r2SCAN+rVV10 shifted to the HSE06 gap predicts that C9H11IO3 [P-1] has a n(589 nm) at 45° from the a axis of 1.67, a n(589 nm) at 50° from the a axis of 1.71 and a refractive index at 589 nm at 43° to the c axis of 1.82.
r2SCAN shifted to the HSE06 gap predicts that WSnCaO6 [P-31c] has a lowest photon energy with direct absorption coefficient α_dir ≥ 1 μm⁻¹ of 4.36 eV, a calculated absorption edge offset above E_g of 0.23 eV, a lowest photon energy with direct absorption coefficient α_dir ≥ 10 μm⁻¹ of 4.68 eV, a direct-transition absorption coefficient α(589 nm) of 0.00 per μm and a limiting efficiency of a 0.5-micrometre-thick solar cell based on the direct absorption spectrum of 0.0 %.
r2SCAN+rVV10 gives Tl3Na2KBr6 [C2/m] an E_hull of 32 meV atom⁻¹, a cohesive energy of the solid of 2.97 eV atom⁻¹, a crystal density of 5.06 g cm⁻³ and a formation energy E_f calculated with spin–orbit coupling (SOC) of -1.332 eV atom⁻¹.
r2SCAN predicts that Ga3Rh2NiSc3 [P-62m] has a spectral reflectance R(λ) at 450 nm of 52 %, a spectral reflectance R(λ) at 550 nm of 52 %, a spectral reflectance R(λ) at 633 nm of 45 % and a spectral reflectance R(λ) at 650 nm of 46 %.
r2SCAN predicts that NbAsO4 [Pna21] has an n-type DOS effective mass of 9.0 mₑ, an effective conduction band density of states (300 K) of 6.7e+20 cm⁻³, an energy separation to the next conduction band of 0.00 eV, an effective hole mass of 4.3 mₑ, a hole DOS mass m_dh of 8.6 mₑ and an effective density of states in the valence band at 300 K of 6.4e+20 cm⁻³.
r2SCAN+rVV10 shifted to the HSE06 gap predicts that La2ONAt [C2/m] has a static refractive index n(0) of 2.34, an optical permittivity ε_opt of 5.50, an index of refraction n for 589 nm light of 2.46, a Δn (long-wavelength limit) of 0.156, a birefringence (λ = 589 nm) of 0.197 and a V_d of 15.
r2SCAN gives Rh2Ga3 [P-3m1] a volume per atom of 15 Å^3/atom.
r2SCAN predicts that Ga2Ti5P2 [Cmce] has an imaginary part of the interband dielectric function at 0.5 eV of 53, an imaginary part of the interband dielectric function at 0.75 eV of 37, an imaginary part of the interband dielectric function at 1 eV of 38, an imaginary part of the interband dielectric function at 1.25 eV of 31, an imaginary part of the interband dielectric function at 1.5 eV of 24 and an imaginary part of the interband dielectric function at 2 eV of 20.
r2SCAN+rVV10 predicts that TiCs2Br2F4 [I4/mmm] has an abs(C_Q) for Ti of 61.1 MHz, a highest Ti NQR frequency of 13.1 MHz, an EFG tensor eigenvalue V_zz for Br of 18.1 ×10²¹ V/m², a η_Q(Br) of 0.00, an abs(C_Q) for Br of 135 MHz and a highest Br NQR frequency of 67.4 MHz.
r2SCAN predicts that K3GdSb2O6 [P-3m1] has a conduction-band effective mass of 0.82 mₑ.
r2SCAN+U gives MnNa2GeF6 [R3] a shear elastic modulus of 14.3 GPa, an elastic modulus of 39.3 GPa, a Poisson's ratio (μ) of 0.37, a crystal density of 3.51 g cm⁻³, a bulk modulus B of 47.1 GPa and a universal elastic anisotropy (A_U) of 1.5.
r2SCAN+rVV10 gives Ga2Zn3Te6 [C2] a 3d orbital population per Zn atom (occupied states) of 10, a barycentre of the filled part of the Zn 3d band referenced to the valence band edge E_v of -7.07 eV, a 4s orbital population per Ga atom (occupied states) of 1.2, a barycentre of the filled part of the Ga 4s band referenced to the valence band edge E_v of -7.21 eV, a 4p orbital population per Ga atom (occupied states) of 1.9 and a 5s orbital population per Te atom (occupied states) of 1.8.